Calculated properties

Co2MnFe (P4/mmm, #123) by HSE (remark: doubtful) → mixing enthalpy with respect to Pm-3m CoFe and Pm-3m CoMn -18.63 meV per atom